Computed values

Compound & Case & Theory & Remark & Result \\
\hline
β-Ga$_2$O$_3$ (C2/m) with substitutional I_O at a concentration of 1.6×10²¹ cm⁻³ (2.78% of O sites) & periodic array of neutral dopants, site beside 3 Ga (1 of them tetrahedral), at the undoped r2SCAN lattice, no spin-orbit coupling & HSE06 on r²SCAN geometries & not checked against measurements; forms that distort the whole host were lower; the Fermi level is uncertain & Fermi level above the conduction band edge 1.441 eV \\
IrF adsorbed on Ir(111) with an C precoverage of 3.9 nm⁻² & 1.03 nm² cell & optB88-vdW//rev-vdW-DF2 & the same calculation in rev-vdW-DF2 missed its lab check on clean surfaces; the search may have missed a lower arrangement of the layer & formation energy (against Ir(s), HF(g) and H2(g)) 0.52 eV; change in adsorption energy from the clean surface (positive if weaker) -0.06 eV \\
H-covered Si(001)-2×1 & reaction H* + H* → H2(g) (recombinative desorption) at the two atoms of one dimer (Si-H and C-H), 2.36 nm² cell & HSE06-D3(BJ)//r²SCAN+rVV10 & r2SCAN+rVV10 missed its lab check on barriers & activation barrier 3.05 eV; reverse barrier (from the adsorbed products) 0.72 eV \\
amorphous Al$_2$O$_3$ with 7.2 F atoms/nm² & surface Al atom (bonded to F and 4 O, and to O of the adsorbate; 1.8 Å below the adsorbate-free surface's top heavy atom) beside intact adsorbed CoCp(CO)2, coverage 0.90 per nm² & r²SCAN on r²SCAN+rVV10 geometries & one small patch, and a learned potential made the glass; the surface is metastable, as it has a lower form; a bond of the surface opens & Bader charge of Al (ground state) 2.53 e; Bader charge of Al (with the core hole, counting its charge) 2.99 e \\
surface reaction MoO(C$_2$H$_5$)F$_3$_ads → MoOF$_3$_ads + C$_2$H$_5$_ads over Mo(110) & - & RPBE//rev-vdW-DF2 & this method puts whole depositions too far uphill & reaction energy (each species adsorbed separately) -0.77 eV \\
Pt on Pd's site in free-standing monolayer PdSe2 (pentagonal) & - & DFT-HSE06 & - & most stable charge with Fermi level in mid gap 0.00 e; only stable charge 0.00 e \\
amorphous In-Ga oxide (In:Ga = 1:5) & O atom (bonded to 3 Ga; 2.55 Å from the defect) at interstitial H (charge +1; as a hydroxyl; nearest metals Ga at 2.5 Å, Ga at 2.5 Å, Ga at 2.7 Å, Ga at 2.8 Å and Ga at 3.1 Å) & LAK on r²SCAN geometries & such values missed their lab check; a learned potential made the glass & quadrupole coupling C_Q of ¹⁷O 4.61 MHz \\
the gas-phase dissociative ionization e⁻ + BMe(NMe2) → B(NMe2) + CH3⁺ + 2 e⁻ & - & ωB97M-V//ωB97X-D3(BJ) & not checked against measurements & thermochemical threshold energy at 0 K 12.55 eV \\